Computed values

compound, space group, theory, reflectance at 450 nm [%], reflectance at 550 nm [%], reflectance at 633 nm [%], reflectance at 650 nm [%]
AgMnOTe, P4/nmm, r²SCAN, 29, 19, 15, 21
MgHf2TiN4, Imma, r²SCAN, 17, 16, 45, 49
Ni2ZrGe, Cmcm, r²SCAN, 50, 54, 56, 57
WNi9Al2, P4/mmm, r²SCAN, 60, 62, 64, 64
Pt9Zn2Sn, P4/mmm, r²SCAN, 62, 67, 63, 62
SrMg4ZnIn2, R-3m, r²SCAN, 80, 78, 75, 76
Ru3Ge7, Im-3m, r²SCAN, 47, 37, 36, 36
La4AsP2O, Cmcm, r2SCAN+rVV10, 31, 32, 30, 30
ZrPd8Ga2, C2/m, r²SCAN, 56, 55, 55, 55
TiMoIr6, P4/mmm, r²SCAN, 67, 66, 65, 65
Hf3NiRh2Al3, P-62m, r²SCAN, 53, 54, 51, 51
Sr3Ge3Si, C2/m, r²SCAN, 44, 42, 43, 43
TiV2AuN, P4/mmm, r²SCAN, 54, 55, 54, 54
PdPtSb2, P-3m1, r²SCAN, 54, 67, 69, 69
CrRh2Ir5, I4/mmm, r²SCAN, 71, 73, 74, 74
NiPS, Pmn21, r²SCAN, 47, 41, 36, 36